First-principles data

Formula, Symmetry, Case, Method, Lattice thermal conductivity κ_L in the a direction [W/mK], Lattice thermal conductivity along [010] [W/mK], "κ_L,c [W/mK]"
Sr3Ge2B6O16, P-1, at 300 K, r2SCAN, 3.8, 2.4, 4.1